First-principles data

Si(100)-(2×1):H with one H per dimer atom, reaction EtOH → OEt* + H* (by O-H scission, opening one of the surface's Si-Si bonds; EtOH = ethanol), lateral cell area: 1.18 nm² by r2SCAN+rVV10 -> dTS(H–Si) of the bond formed in the reaction 2.32 Å, dTS(O–Si) of the bond formed in the reaction 1.85 Å, O–H separation at the saddle point for the bond that breaks 1.00 Å, interatomic Si–Si distance at the TS for a bond that breaks 3.04 Å, lower bound on the imaginary frequency of the transition state 178 cm^-1, zero-point energy correction to the transition-state energy relative to the separated reactants 0.00 eV